Computed values

(-111)-oriented monoclinic HfO2 after surface hydroxylation (2.3 × 10¹⁴ terminal and 2.3 × 10¹⁴ bridging OH groups/cm²), surface Hf atom (bonded to 6 O, and to O of the adsorbate; 1.6 Å below the adsorbate-free surface's top heavy atom) beside the adsorbed product of the step O-Sn(NMe2)3* + H2O → O-Sn(NMe2)2(OH)* + HNMe2 (earlier: Sn(NMe2)4 binds at O-H and loses NMe2 as HNMe2), θ = 0.76 nm⁻² by HSE06 ΔSCF on r²SCAN+rVV10 geometries (remark: its lab check passed, but had no case like this; its calibration, in a metal, may not carry over; the product may have lower forms; less sure for a transition metal in a compound) → BE(Hf 4f7/2) relative to E_vac of the surface prior to adsorption (single-line experimental calibration) 21.52 eV